Calculated properties

According to r2SCAN + spin-orbit coupling, La3SbO3 [C2/m] (remark: The undoped crystal's own electrons and holes change the coefficient by 10 μV/K or more up to 10¹⁸ per cm³ at 900 K, and the second set's often at heavier doping and lower temperature too. Those values hang on the gap, and on giving electrons and holes the same relaxation time. r2SCAN usually makes a gap too narrow. HSE06 gives these bands a gap of 1.26 eV) has an equilibrium electron-hole pair density of the undoped crystal at 600 K of 1.9e+16 per cm³ and an equilibrium electron-hole pair density of the undoped crystal at 900 K of 9.1e+17 per cm³.

According to r2SCAN+rVV10, HgSbP [P3m1] (at 300 K) has a median mean free path of heat carriers of 3.7 nm, a median group speed of heat-conducting phonon modes of 1.4 km/s and a median phonon lifetime (heat-carrying modes) of 3.7 ps.

According to HSE06, MgGe(SO4)3 [R3c] has an electronic part of the relative permittivity (εel) of 2.45, an index of refraction of 1.56, a double refraction of 0.005, a below-gap reflectance of 0.048 and an electronic polarisability of 16.8 Å³ per formula unit.

According to r2SCAN, Ag 3d core electrons in AgTmSe2 [P212121] (reference: silver, in space group 225) has a binding energy with respect to the top of the valence band of 367.82 eV, a core-level binding energy shift of -0.48 eV, an initial-state CLS of -1.38 eV and a final-state relaxation component of ΔBE of 0.90 eV.

According to r2SCAN, AgCe3SiS7 [P63] (at 300 K) has a frequency at 50% cumulative lattice thermal conductivity for 100 nm grains of 45 cm⁻¹ and a frequency at 90% cumulative lattice thermal conductivity for 100 nm grains of 99 cm⁻¹.

At the r2SCAN + spin-orbit coupling level, holes in Ba2OBr2 [Ibam] shows a maximum power factor divided by relaxation time at 300 K of 9.1 ×10¹⁰ W/(m K² s), a maximum power factor divided by relaxation time at 600 K of 14 ×10¹⁰ W/(m K² s) and a maximum power factor divided by relaxation time at 900 K of 14 ×10¹⁰ W/(m K² s).

At the HSE06 + spin-orbit coupling level, holes in double perovskite WMgCa2O6 (remark: The holes are so heavy that they may hop rather than move in bands, which the calculation assumes) shows a 900 K Seebeck coefficient when doped to 1e+18 carriers per cubic centimeter of 933 μV K⁻¹, a 900 K Seebeck coefficient when doped to 1e+19 carriers per cubic centimeter of 736 μV K⁻¹, a 900 K Seebeck coefficient when doped to 1e+20 carriers per cubic centimeter of 537 μV K⁻¹ and a 900 K Seebeck coefficient when doped to 1e+21 carriers per cubic centimeter of 341 μV K⁻¹.

At the r2SCAN + spin-orbit coupling level, holes in Ba2LiB5O10 [P21/m] shows a 600 K Seebeck coefficient when doped to 1e+18 carriers per cubic centimeter of 764 μV K⁻¹, a 600 K Seebeck coefficient when doped to 1e+19 carriers per cubic centimeter of 566 μV K⁻¹, a 600 K Seebeck coefficient when doped to 1e+20 carriers per cubic centimeter of 367 μV K⁻¹ and a 600 K Seebeck coefficient when doped to 1e+21 carriers per cubic centimeter of 171 μV K⁻¹.

At the r2SCAN+rVV10 level, ZrSiTe4 [Cmc21] (at 300 K) shows a frequency at 50% cumulative lattice thermal conductivity for 100 nm grains of 47 cm⁻¹ and a frequency at 90% cumulative lattice thermal conductivity for 100 nm grains of 92 cm⁻¹.

According to r2SCAN, InBiCa2O6 [P21/c] (at 300 K) has a third-order anharmonic force in classically sampled thermal configurations as a percent of the harmonic force of 17, a 100 × τ_4ph⁻¹/τ_total⁻¹ for heat-carrying modes of 19 and a percentage of κ_lat carried by phonon coherences of 20.

At the r2SCAN level, Rb2PdN2O4Cl2 [Cmce] (remark: has imaginary modes; without LO-TO splitting) shows a highest Γ-point phonon frequency of 1415 cm⁻¹.

At the r2SCAN level, BeCsAsO4 [Pna21] shows a maximum longitudinal piezoelectric modulus e of 0.23 C/m2, a maximum longitudinal piezoelectric strain constant of 4.3 pC/N, a largest shear piezoelectric modulus d of 8.4 pC/N, a hydrostatic piezoelectric strain coefficient (magnitude) of 1.0 pC/N, an effective g33 along the optimum direction of 67.3 mV m/N and a maximum thickness-mode electromechanical coupling coefficient k_t² of 0.9 %.

According to r2SCAN+rVV10, ε-InSe [P-6m2] has a u_rms,∥c(In, 298 K) of 0.141 angstrom, an rms thermal displacement of In atoms normal to the c axis at 298 K of 0.116 angstrom, a u_rms,∥c(Se, 298 K) of 0.136 angstrom and an rms thermal displacement of Se atoms normal to the c axis at 298 K of 0.110 angstrom.

At the r2SCAN + spin-orbit coupling level, holes in KBiO2 [C2/c] shows a 600 K Seebeck coefficient when doped to 1e+18 carriers per cubic centimeter of 695 μV K⁻¹, a 600 K Seebeck coefficient when doped to 1e+19 carriers per cubic centimeter of 497 μV K⁻¹, a 600 K Seebeck coefficient when doped to 1e+20 carriers per cubic centimeter of 303 μV K⁻¹ and a 600 K Seebeck coefficient when doped to 1e+21 carriers per cubic centimeter of 133 μV K⁻¹.

At the r2SCAN + spin-orbit coupling level, CdI2-type ZrSe2 (remark: The undoped crystal's own electrons and holes change the coefficient by 10 μV/K or more up to 10¹⁹ per cm³ at 600 K and up to 10¹⁹ at 900 K, and the second set's often at heavier doping and lower temperature too. Those values hang on the gap, and on giving electrons and holes the same relaxation time. r2SCAN usually makes a gap too narrow. HSE06 gives these bands a gap of 0.80 eV) shows an intrinsic a-axis conductivity per unit relaxation time (σa/τ) at T = 300 K of 0.00026 ×10¹⁸ per Ω m s, an intrinsic a-axis conductivity per unit relaxation time (σa/τ) at T = 600 K of 0.095 ×10¹⁸ per Ω m s, an intrinsic a-axis conductivity per unit relaxation time (σa/τ) at T = 900 K of 0.93 ×10¹⁸ per Ω m s, an intrinsic c-axis conductivity normalised by the relaxation time τ at 300 K of 0.00028 ×10¹⁸ per Ω m s, an intrinsic c-axis conductivity normalised by the relaxation time τ at 600 K of 0.082 ×10¹⁸ per Ω m s and an intrinsic c-axis conductivity normalised by the relaxation time τ at 900 K of 0.67 ×10¹⁸ per Ω m s.

At the HSE06 + spin-orbit coupling level, electrons as charge carriers in CuGeSiP3 [Cm] shows a maximum power factor divided by relaxation time at 300 K of 12 ×10¹⁰ W/(m K² s), a maximum power factor divided by relaxation time at 600 K of 42 ×10¹⁰ W/(m K² s) and a maximum power factor divided by relaxation time at 900 K of 83 ×10¹⁰ W/(m K² s).